First-principles data

Mg5SeS4 [R3m]
functional: r²SCAN, harmonic
min ω_opt(Γ) (r2SCAN, < 0 if imaginary): 45 1/cm
frequency of the top phonon branch at Γ at the r2SCAN level, ignoring LO-TO splitting: 410 1/cm
lowest cell-doubling phonon frequency (r2SCAN, negative if imaginary): 25 1/cm
most negative vibrational frequency with the r2SCAN meta-GGA (0 if all frequencies are real): 0 1/cm
phonon cutoff frequency from r2SCAN: 424 1/cm
mean vibrational frequency from the r²SCAN functional: 237 1/cm

HgSnSe2 [P3m1], at: M
functional: r²SCAN+rVV10, harmonic
min ω_opt(Γ) (r2SCAN, < 0 if imaginary): 8 1/cm
frequency of the top phonon branch at Γ at the r2SCAN level, ignoring LO-TO splitting: 198 1/cm
lowest cell-doubling phonon frequency (r2SCAN, negative if imaginary): -12 1/cm
phonon cutoff frequency from r2SCAN: 200 1/cm
ω_min(M) (r²SCAN, negative if imaginary): -12 1/cm

half-Heusler MgAuSn
functional: r²SCAN, harmonic
min ω_opt(Γ) (r2SCAN, < 0 if imaginary): 130 1/cm
frequency of the top phonon branch at Γ at the r2SCAN level, ignoring LO-TO splitting: 208 1/cm
lowest cell-doubling phonon frequency (r2SCAN, negative if imaginary): 50 1/cm
most negative vibrational frequency with the r2SCAN meta-GGA (0 if all frequencies are real): 0 1/cm
phonon cutoff frequency from r2SCAN: 226 1/cm
mean vibrational frequency from the r²SCAN functional: 136 1/cm

delafossite copper scandium oxide [R-3m, #166]
functional: r²SCAN, harmonic
min ω_opt(Γ) (r2SCAN, < 0 if imaginary): 138 1/cm
frequency of the top phonon branch at Γ at the r2SCAN level, ignoring LO-TO splitting: 700 1/cm
lowest cell-doubling phonon frequency (r2SCAN, negative if imaginary): 44 1/cm
most negative vibrational frequency with the r2SCAN meta-GGA (0 if all frequencies are real): 0 1/cm
phonon cutoff frequency from r2SCAN: 747 1/cm
mean vibrational frequency from the r²SCAN functional: 335 1/cm

MgSnO2F2 [Pmma, #51], element: Sn
functional: r²SCAN, harmonic
min ω_opt(Γ) (r2SCAN, < 0 if imaginary): 58 1/cm
frequency of the top phonon branch at Γ at the r2SCAN level, ignoring LO-TO splitting: 784 1/cm
lowest cell-doubling phonon frequency (r2SCAN, negative if imaginary): 24 1/cm
most negative vibrational frequency with the r2SCAN meta-GGA (0 if all frequencies are real): 0 1/cm
phonon cutoff frequency from r2SCAN: 785 1/cm
mean vibrational frequency from the r²SCAN functional: 349 1/cm

Ba3TeO6 [P21/c]
functional: r²SCAN, harmonic
min ω_opt(Γ) (r2SCAN, < 0 if imaginary): 34 1/cm
frequency of the top phonon branch at Γ at the r2SCAN level, ignoring LO-TO splitting: 682 1/cm
lowest cell-doubling phonon frequency (r2SCAN, negative if imaginary): 20 1/cm
most negative vibrational frequency with the r2SCAN meta-GGA (0 if all frequencies are real): 0 1/cm
phonon cutoff frequency from r2SCAN: 685 1/cm
mean vibrational frequency from the r²SCAN functional: 286 1/cm

DyCu2BS4 [P3121, #152], element: Dy
functional: r²SCAN, harmonic
min ω_opt(Γ) (r2SCAN, < 0 if imaginary): 42 1/cm
frequency of the top phonon branch at Γ at the r2SCAN level, ignoring LO-TO splitting: 681 1/cm
lowest cell-doubling phonon frequency (r2SCAN, negative if imaginary): 28 1/cm
most negative vibrational frequency with the r2SCAN meta-GGA (0 if all frequencies are real): 0 1/cm
phonon cutoff frequency from r2SCAN: 688 1/cm
mean vibrational frequency from the r²SCAN functional: 263 1/cm

TlBa2Sr2V3O12 [I41/acd]
functional: r²SCAN, harmonic
min ω_opt(Γ) (r2SCAN, < 0 if imaginary): 14 1/cm
frequency of the top phonon branch at Γ at the r2SCAN level, ignoring LO-TO splitting: 870 1/cm
lowest cell-doubling phonon frequency (r2SCAN, negative if imaginary): 23 1/cm
most negative vibrational frequency with the r2SCAN meta-GGA (0 if all frequencies are real): 0 1/cm
phonon cutoff frequency from r2SCAN: 873 1/cm
mean vibrational frequency from the r²SCAN functional: 330 1/cm